DFT results

hcp hafnium, ε_biax = -0.5% in the (10-10) plane / r²SCAN / ρ(300 K) 27.0 uOhm cm [observed: unstrained Hf (hcp, P63/mmc): resistivity 29.6 μΩ cm]